First-principles data

| compound | case | theory | remark | mean initial-state Zn 1s binding-energy shift (of the 21 bonded to 4 O, relative to the mean of all) [eV] |
|---|---|---|---|---|
| amorphous InGaZnO4 of low density (5.24 g/cm³) | 24 Zn atoms, defect-free, quenched sample 4 | r²SCAN | not checked against measurements; a learned potential made the glass | -0.07 |